First-principles data

Calculations on HfI4 adsorbed on a full inhibitor layer of acetylacetone (enol) (bound by Hacac → C5H7O2* + ½ H2; 2.5 per nm²), less one molecule per cell, on bare Ru(0001) (1.57 nm² cell) with r²SCAN+rVV10 yield a shortest I–Ru distance between the molecule and the surface (I in the molecule, Ru in the surface) of 2.67 angstrom, a nearest-neighbor distance from the molecule's Hf to inhibitor O of 2.06 angstrom, an elevation of the precursor's Hf above the highest non-hydrogen atom of the undisturbed layer of 1.3 angstrom and a net Bader charge of the adsorbed molecule of 0.18 e.